Calculated properties

Task: estimate the LDA result for paramontroseite VO2 in Pnma (-2% biaxial strain in the (001) plane).
Answer: total magnetic moment per atom 0.33 μ_B/atom

Task: estimate the PBEsol result for tetragonal Pd4CuAl3 in P4/mmm.
Answer: lowest ω_opt(Γ) (< 0 if imaginary) 77.94 cm-1, phonon-limited basal-plane resistivity at 300 K 7.820 μΩ cm, c-axis ρe-ph at 300 K 9.216 μΩ cm, e-ph coupling constant 0.343 and average distance an electron travels between collisions at 300 K 14.60 nm

Q: What does PET-MAD-S 1.6 (machine-learned potential) give for monoclinic Sc6As3Te2Se in C2/m?
A: The atomic volume is 22.1 A^3/atom.

Task: estimate the HSE06 result for monoclinic AlBN2 in Cm ((100) biaxial strain, ε∥ = +1%, ε⊥ = 0).
Answer: calculated bandgap 4.15 eV

Q: What does LDA give for rhombohedral CdPSe3 in R-3?
A: The lowest ω_opt(Γ) (< 0 if imaginary) is 31.75 cm-1.

Task: estimate the B3PW91 result for K2PdO2 in Immm.
Answer: calculated smallest direct gap 3.716 eV

Task: estimate the HSE06 result for tetragonal MgPt2In in I4/mmm ((001) biaxial strain, ε∥ = +3%, ε⊥ = 0).
Answer: electronic density of states near the Fermi level (within about 0.2 eV) 0.298 states/eV per atom, Fermi-surface average of vF 9.178 10⁵ m/s, E_strain 26.90 meV atom⁻¹ and mean in-plane stress σ∥ (positive = tensile) 8.198 GPa

Task: estimate the PBEsol result for Hg2Mn2S3Te in Pm.
Answer: electronic density of states near the Fermi level (within about 0.2 eV) 0.251 states/eV per atom and max. atomic spin moment ms 3.527 μ_B